DFT results

Q: What does SevenNet-0 (machine-learned potential) give for a Sn-for-In substitution in Cu3Au-type Sc3In (site fraction 1/8)?
A: The substitution energy is -0.64 eV.

Q: What does HSE06 give for Hf6Al2N(111) (space group Fm-3m, #225) (5.0 Å thin film)?
A: The work function is 4.33 eV.

Q: What does PBEsol give for RbTlI2(10-10) (space group R-3m, #166) (7.2 Å thin film)?
A: The surface energy is 0.19 J/m2.

Q: What does HISS give for CrPt5(010) (space group Cmmm, #65) (11.7 Å thin film)?
A: The net magnetic moment is 0.87 μB/atom.

Q: What does HISS give for BaAg2InSe4(100) (space group I-42m, #121) (10.8 Å thin film) (remark: doubtful: it includes the strain energy of another functional's geometry)?
A: The surface energy is 0.39 J/m2.

Task: estimate the HSE06 result for a Tl-for-Sn substitution in Na2SnBr4 (space group Cmmm, #65) (site fraction 1/4).
Answer: substitution energy 0.54 eV

Q: What does BEEF-vdW give for a Hf-for-vanadium substitution (site 3 of 5) in V11Ru (space group C2/m, #12) (site fraction 1/22)?
A: The density of states within about 0.4 eV of the Fermi level is 1.340 states/eV per atom.

Q: What does MACE-MPA-0 (machine-learned potential) give for a neutral O vacancy defect (next to 1 As) in BaBAsO5 (space group P3_121, #152) (24 atoms per supercell, pure elements as reference)?
A: The formation energy is 2.15 eV.

Task: estimate the optB88-vdW result for a Ba-for-Sr substitution in SrPdSn3 (space group I4mm, #107) (site fraction 1/5) (remark: doubtful: it includes the strain energy of another functional's geometry).
Answer: substitution energy -0.45 eV

Q: What does rMS-RPBEl give for Ti4GaSiC2 (space group P-6m2)?
A: The density of states within about 0.4 eV of the Fermi level is 0.361 states/eV per atom.

Q: What does PBEsol+D3(BJ) give for Se substituting for O (5-fold site) in Sr2MgTeO6 (space group C2/m) (1 in 24)?
A: The calculated widest gap near the Fermi level is 2.176 eV and the calculated gap between filled and empty levels is 2.176 eV.

Task: estimate the TM result for TaMo3C2N2(11-20) (space group P-6m2, #187) (7.2 Å thin film).
Answer: density of states within about 0.2 eV of the Fermi level 0.477 states/eV per atom